According to self-consistent HSE06 on r2SCAN+rVV10 geometries, a wurtzite-type AlN(0001) capacitor with Hf-terminated HfN(111) electrodes at zero bias (thickness 8 cation planes, B1-HfN strained in plane to the ferroelectric, atomically sharp interfaces, monodomain) (remark: the same calculation in HSE06 missed its lab check; a hybrid is unreliable in the metal) has an n-type Schottky barrier with polarisation pointing away from the interface of 0.80 eV, an electron injection barrier at the electrode to which the polarization points of 2.53 eV, a Schottky barrier for holes Φ_Bp (P away from the contact) of 4.91 eV and an E_F − E_V at the interface that the polarisation points towards of 3.18 eV.
According to r²SCAN, an O atom (bonded to 1 In, 1 Ga and 1 Zn; 3.30 Å from the defect) at interstitial H (charge -1; as a hydroxyl; nearest metals Ga at 2.4 Å, Zn at 2.6 Å, In at 2.8 Å, Ga at 3.1 Å and Zn at 3.3 Å) in amorphous InGaZnO4 (a-InGaZnO4) (remark: such values missed their lab check; a learned potential made the glass; metals trap two of the electrons, and in HSE06 such forms are almost never as stable as charge +1; includes a lasting rearrangement of the glass) has a C_Q(¹⁷O) of -4.61 MHz and an EFG asymmetry parameter η of 0.71.
At the ωB97X-D3(BJ) level, the transition state of the gas-phase abstraction CuCl + CH3 → Cu + CH3Cl (reaction path with 2S+1 = 2) shows a modulus of the imaginary frequency ω‡ of 569 1/cm, a bond length d_Cu–C of the additional bond between the two reacting species of 4.40 Å, a Mayer bond index of the additional Cu–C bond joining the two reactants of 0.20, a Hirshfeld charge of the first reactant fragment of -0.05 e and a fragment spin population of reactant 1 of 0.46.
According to PW6B95-D3(BJ)//ωB97X-D3(BJ), the insertion channel of the gas-phase SiH2 + MoO2Cl2 reaction leading to MoO2(SiH2Cl)Cl (remark: the same calculation in ωB97M-V missed its lab check on transition metals' reaction enthalpies; a species has a lower, rearranged form) has a ΔH_rxn at 298 K of -207.7 kJ mol⁻¹.
According to LDA, w-AlN:La with La at 16.7% of cation sites ((0001) growth plane, +3% biaxial strain, disorder represented by a single quasi-random Al40La8N48 supercell) (remark: the same calculation in r2SCAN+rVV10 missed its lab check) has a k_t^2 of 10.6 %.
According to r2SCAN+rVV10, the reaction O-H* + Hf(MeCp)2Me2 → O-Hf(MeCp)2Me* + CH4 (Hf(MeCp)2Me2 = dimethylbis(methylcyclopentadienyl)hafnium) at a full inhibitor layer of bis(dimethylamino)dimethylsilane (bound by SiMe2(NMe2)2 + H* → SiC4H12N* + C2H7N; 2.1 per nm²), less one molecule per cell, on OH-terminated amorphous SiO2 (4.1 OH nm⁻²) (1.45 nm² of surface per supercell) (remark: one patch of a glass that a learned potential made; the reference layer relaxed to a lower form; the slab has a lower form) has a transition-state H–C distance (reacting atoms) of 1.50 Å, a transition-state Hf–O distance (reacting atoms) of 2.58 Å, a transition-state O–H distance (reacting atoms) of 1.10 Å and a transition-state Hf–C distance (reacting atoms) of 2.45 Å.
At the r2SCAN+rVV10 level, the SrIrO3(001)/wz-Al0.67Sc0.33N(0001)/SrIrO3(001) heterostructure in short circuit with SrO electrode termination at both interfaces (8 cation planes thick, ordered alloy with zigzag chains of the rarer cation, cubic perovskite SrIrO3 strained to fit the film, single domain, polarity named as it started, planes counted from the interface that the polarization points away from) (remark: not checked against measurements; the electrode is strained by up to 5.1%; the film didn't stay uniform, so its phase and any polarization are only the starting ones; an electrode reconstructed; an interface reacted) shows a mean cation Bader charge q_Bader in cation plane 7 of 2.22 e and a mean cation Bader charge q_Bader in cation plane 8 of 2.22 e.
According to ωB97M-V/C-PCM//B3LYP-D4, Si-Cl cleavage by H2O(l) in SiH3-Cl (3 additional explicit water molecules, pure water, associative mechanism) (remark: this method missed its lab check) has a Gibbs free energy of the reactant complex relative to the separated reactants at 25 °C of 24.2 kJ mol⁻¹, a free energy ΔG of the reaction intermediate referenced to infinitely separated reactants (adduct, 25 °C) of 10.5 kJ mol⁻¹, a ΔG(TS2, Si–Cl cleavage + H transfer) vs. separated reactants at 25 °C of 21.9 kJ mol⁻¹ and a Gibbs free energy of the product complex relative to the separated reactants at 25 °C of -4.2 kJ mol⁻¹.
At the HSE06 on r2SCAN geometries level, an O atom (bonded to 2 In, 1 Ga and 1 Zn; 2.65 Å from the defect) at interstitial H (charge -1; as H on metal; nearest metals Zn at 1.5 Å, In at 2.0 Å, In at 3.3 Å, Zn at 3.6 Å and In at 3.7 Å) in amorphous In-Ga-Zn oxide (In:Ga:Zn = 1:1:2) (remark: such values missed their lab check; a learned potential made the glass; usually not the lowest form at this charge; includes a lasting rearrangement of the glass) shows a C_Q(¹⁷O) of 3.57 MHz.
At the HSE06 level, single Bi adatom on a freestanding 1T-ZrS2 monolayer (remark: such values missed their lab check) shows a (+/2+) defect level above the top of the valence band of 1.04 eV, a (+/2+) defect level below the bottom of the conduction band of 1.01 eV, a (+2/+1) charge transition level relative to the vacuum level of -6.06 eV, a (0/+) defect level above the top of the valence band of 1.56 eV, a (0/+) defect level below the bottom of the conduction band of 0.50 eV and a (+1/0) charge transition level relative to the vacuum level of -5.55 eV.
According to harmonic transition-state theory on rev-vdW-DF2, the reaction TiCpCl3* + Al(CH3)2* → TiCpCl2* + Al(CH3)2Cl* on Al-terminated Al3Ti(110) (remark: this method missed its lab check on barriers; an adsorbate has partly split; further bonds break past the saddle) has a log10 of the backward rate constant in site⁻¹ s⁻¹ at 300 °C and unit coverages of 5.7.
At the PBE0-D3(BJ)/SMD//B3LYP-D4 level, the Si(NHSiH3)2F-NHSiH3 + H3PO4 reaction in water (Si–N bond breaking, silicon nitride cluster model) (associative pathway, 3 additional explicit waters, etchant concentration 1 mol/L) (remark: this method missed its lab check; the change with temperature is unreliable; ωB97M-V's Si-N barriers are far below those from measured etch rates) shows a log10 of the Eyring rate constant per bond (s⁻¹) at 80 °C and 1 M etchant of 5.2 and a log10 of the Eyring rate constant per bond (s⁻¹) at 160 °C and 1 M etchant of 4.8.
According to optB88-vdW//rev-vdW-DF2, the elementary step BHOC(CH3)(CHC(CH3)(O))(ads) → acac(ads) + BH(ads) on the Mo(110) surface (acac: acetylacetonate) (remark: the same calculation in rev-vdW-DF2 missed its lab check) has an activation energy from the adsorbed reactant of 0.96 eV.
According to r2SCAN on r2SCAN+rVV10 geometries, a free-standing (112) film of 8 cation layers cut from tetragonal (P42/nmc) ZrO2 (indexed on a 3.6 × 3.6 × 5.2 Å cell, at +1.5% biaxial strain, bare) (remark: not checked against measurements) has an energy of the corresponding bulk at the same strain with respect to unstrained monoclinic (P21/c) bulk of 88.9 meV per cation.
At the LAK on r2SCAN geometries level, an O atom (bonded to 2 In and 1 Ga at 1.84 to 2.15 Å) (the higher in coupling of 2 such) in amorphous In-Ga-O with In:Ga = 3:1 (quenched, defect-free, sample ID 3) (remark: such values missed their lab check; a learned potential made the glass) shows a C_Q(¹⁷O) of 4.58 MHz.
At the PBEsol level, the band of the bend of OH bonded to Ge (4 modes per cell) on Ge(100)-(2×1):H,OH (one of each per dimer, OH at the same end of every dimer in a row) (computational cell 1.3 nm² in area) (remark: not checked against measurements; rough, from few k-points) shows an in-plane IR intensity per cell (x + y) of 990 km/mol.
At the r2SCAN+rVV10 level, the reaction SiH(NMe2)3 → Si(NMe2)3* + H* (SiH(NMe2)3 = tris(dimethylamino)silane) at a full inhibitor layer of butanethiol (bound by BuSH → C4H9* + S* + ½ H2; 2.7 per nm²), less one molecule per cell, on bare W(110) slab (1.48 nm² of surface per supercell) (remark: not checked against measurements; the inhibitors move aside, over an unknown barrier) shows a reaction energy to the adsorbed products, relative to the separated reactants of -2.15 eV.
According to rev-vdW-DF2, the surface reaction CH2NH* → CHNH* + H* on the Ni-terminated δ-Ni2Si(100) surface (axes b < a < c) (remark: not checked against measurements) has a surface reaction energy ΔE, each adsorbate in its own cell of 0.07 eV.
According to LDA, w-ZnO:Sr with Sr at 16.7% of cation sites (stress-free, Zn40Sr8O48 SQS supercell, one configuration) (remark: not checked against measurements) has a static dielectric constant perpendicular to c at fixed strain of 9.41 and an ε_33^S (static) of 10.55.
According to HSE06, amorphous indium gallium zinc oxide (In:Ga:Zn = 4:1:1 in atomic ratio) with interstitial oxygen (remark: a learned potential made the glass; not checked against measurements, and a related check on crystals missed) has a spread (1σ) of the 0/-2 defect transition level over sites of 0.25 eV and a SD over sites of the (0/-2) CTL above the VBM of 0.23 eV.
According to ωB97M-V//ωB97X-D3(BJ), the gas-phase dissociative ionization e⁻ + BMe2(OCH2CF3) → BMe(OCH2CF3) + CH3⁺ + 2 e⁻ (remark: not checked against measurements) has a thermodynamic threshold (T = 0 K) of 14.25 eV.
At the HSE06 on r2SCAN geometries level, an H atom (neighbours Ga at 1.66 Å (which has 4 O), In at 2.39 Å (3 O), In at 2.44 Å (5 O); nearest O at 2.61 and 2.71 Å) at an O vacancy holding two H (charge 0; as two H on metals; the missing O was bonded to 3 In and 1 Ga; nearest metals Ga at 1.9 Å, In at 2.3 Å, In at 2.3 Å, In at 2.4 Å and In at 3.5 Å) in a-In–Ga–Zn–O with cation ratio In:Ga:Zn = 5:1:3 (remark: such values missed their lab check, which had only other elements; a learned potential made the glass) shows a ²H quadrupolar coupling constant (C_Q) of 0.059 MHz and an EFG asymmetry parameter η of 0.10.
According to ωB97X-D3(BJ), gaseous FeCpH(CO)2⁺ (doublet, cation of: dicarbonyl(cyclopentadienyl)hydridoiron) has a Hirshfeld spin population on the terminal H atom bonded to the central Fe of -0.02 and a spin population of each coordinated CO from Hirshfeld analysis of 0.03.
According to transition-state theory on HSE06-D3(BJ)//r2SCAN+rVV10, the etch step (*Si)(*SiH)2SiF + HCl(g) → (*Si)(*SiH)SiClF + *SiH2 (HCl breaking the Si-Si chain bond) on H/Si(110) at a coverage of one H on every top-layer Si atom (simulation box with 1.25 nm² in-plane area) (remark: r2SCAN+rVV10 missed its lab check on barriers) has a log10 of the elementary-step rate per free surface site in s⁻¹ from the gas at p = 1 Torr and T = 25 °C of -24.0, a log10 of the elementary-step rate per free surface site in s⁻¹ from the gas at p = 1 Torr and T = 250 °C of -12.4, a log10 of the elementary-step rate per free surface site in s⁻¹ from the gas at p = 1 Torr and T = 600 °C of -6.1, a base-10 logarithm of the first-order rate constant in s⁻¹ for reaction of the adsorbed reactant at 25 °C of -18.4 and a base-10 logarithm of the first-order rate constant in s⁻¹ for reaction of the adsorbed reactant at 250 °C of -5.4.